First-principles data

With r2SCAN, we obtain for Na4HfO4 [P-1] a calculated minimum direct band gap with spin-orbit coupling of 3.48 eV.